DFT results

Compound  Symmetry  Case  Theory  Electronic DOS in a window of about ±0.2 eV centered on the Fermi energy [states/eV per atom]
(0001) Li$_{2}$SiZn surface  P6$_{3}$/mmc  12.2 Å thin film  MS-PBEl  0.088
(001) GeHfV surface  P4/nmm  14.4 Å thin film  r2SCAN+SOC  0.906